{"compound": "Zn₄TeSe₂S", "space_group": "I4̄2m, No. 121", "system": "600 K", "method": "r2SCAN meta-GGA", "Λ_median of heat-carrying phonons [nm]": 83, "median vg of heat-carrying phonons [km s⁻¹]": 2.3, "thermal-conductivity-weighted median phonon lifetime [ps]": 31}
{"compound": "MgTe₆O₁₃", "space_group": "R3̄, No. 148", "system": "600 K", "method": "r2SCAN meta-GGA", "Λ_median of heat-carrying phonons [nm]": 17, "median vg of heat-carrying phonons [km s⁻¹]": 2.3, "thermal-conductivity-weighted median phonon lifetime [ps]": 6.2}
{"compound": "ilmenite-type ZnSiO₃", "system": "600 K", "method": "r2SCAN meta-GGA", "Λ_median of heat-carrying phonons [nm]": 15, "median vg of heat-carrying phonons [km s⁻¹]": 4.3, "thermal-conductivity-weighted median phonon lifetime [ps]": 3.2}
{"compound": "SmOF", "space_group": "Pnma, No. 62", "system": "300 K", "method": "r2SCAN meta-GGA", "Λ_median of heat-carrying phonons [nm]": 5.2, "median vg of heat-carrying phonons [km s⁻¹]": 2.2, "thermal-conductivity-weighted median phonon lifetime [ps]": 2.2}
{"compound": "Ba2FeS3", "space_group": "Pnma", "system": "at 300 K", "method": "r2SCAN+rVV10", "Λ_median of heat-carrying phonons [nm]": 34, "median vg of heat-carrying phonons [km s⁻¹]": 2.2, "thermal-conductivity-weighted median phonon lifetime [ps]": 14}
{"compound": "Mg2C3", "space_group": "C2/m", "system": "at 300 K", "method": "r2SCAN meta-GGA", "Λ_median of heat-carrying phonons [nm]": 21, "median vg of heat-carrying phonons [km s⁻¹]": 5.0, "thermal-conductivity-weighted median phonon lifetime [ps]": 3.6}
{"compound": "Sr2YOsO6", "space_group": "P21/c", "system": "at 300 K", "method": "r2SCAN meta-GGA", "Λ_median of heat-carrying phonons [nm]": 27, "median vg of heat-carrying phonons [km s⁻¹]": 2.9, "thermal-conductivity-weighted median phonon lifetime [ps]": 9.1}
{"compound": "Mg₄TiN₄", "space_group": "P1̄, No. 2", "system": "600 K", "method": "r2SCAN meta-GGA", "Λ_median of heat-carrying phonons [nm]": 19, "median vg of heat-carrying phonons [km s⁻¹]": 4.9, "thermal-conductivity-weighted median phonon lifetime [ps]": 3.5}
{"compound": "AlSiAsSe", "space_group": "P3m1, No. 156", "system": "300 K", "method": "r2SCAN+rVV10", "Λ_median of heat-carrying phonons [nm]": 120, "median vg of heat-carrying phonons [km s⁻¹]": 2.7, "thermal-conductivity-weighted median phonon lifetime [ps]": 41}
{"compound": "FeIn₂Se₄", "space_group": "I4̄2m, No. 121", "system": "600 K", "method": "r2SCAN+rVV10", "Λ_median of heat-carrying phonons [nm]": 32, "median vg of heat-carrying phonons [km s⁻¹]": 1.8, "thermal-conductivity-weighted median phonon lifetime [ps]": 16}
{"compound": "CdAlAsSe", "space_group": "R3m, No. 160", "system": "300 K", "method": "r2SCAN+rVV10", "Λ_median of heat-carrying phonons [nm]": 53, "median vg of heat-carrying phonons [km s⁻¹]": 2.3, "thermal-conductivity-weighted median phonon lifetime [ps]": 26}
{"compound": "orthorhombic CaSnO₃", "system": "600 K", "method": "r2SCAN meta-GGA", "Λ_median of heat-carrying phonons [nm]": 13, "median vg of heat-carrying phonons [km s⁻¹]": 3.6, "thermal-conductivity-weighted median phonon lifetime [ps]": 3.8}
{"compound": "CaZn₂(PO₄)₂", "space_group": "P1̄, No. 2", "system": "300 K", "method": "r2SCAN meta-GGA", "Λ_median of heat-carrying phonons [nm]": 35, "median vg of heat-carrying phonons [km s⁻¹]": 2.8, "thermal-conductivity-weighted median phonon lifetime [ps]": 8.6}
{"compound": "BaCaSn", "space_group": "Pnma", "system": "at 600 K", "method": "r2SCAN meta-GGA", "Λ_median of heat-carrying phonons [nm]": 14, "median vg of heat-carrying phonons [km s⁻¹]": 1.8, "thermal-conductivity-weighted median phonon lifetime [ps]": 7.1}
{"compound": "CuO", "space_group": "I4/m, No. 87", "system": "600 K", "method": "r2SCAN meta-GGA", "Λ_median of heat-carrying phonons [nm]": 42, "median vg of heat-carrying phonons [km s⁻¹]": 2.9, "thermal-conductivity-weighted median phonon lifetime [ps]": 12}
{"compound": "3R-WSe₂", "system": "600 K", "method": "r2SCAN+rVV10", "Λ_median of heat-carrying phonons [nm]": 63, "median vg of heat-carrying phonons [km s⁻¹]": 2.6, "thermal-conductivity-weighted median phonon lifetime [ps]": 21}